Computed values

## CaMnIrO4 in P2/m
PBEsol results
remark: doubtful: the cell and its end members may not have kept one structure
Ca₂IrO₄–Mn₂IrO₄ mixing energy (Cmmm endmembers as reference): -40.55 meV per atom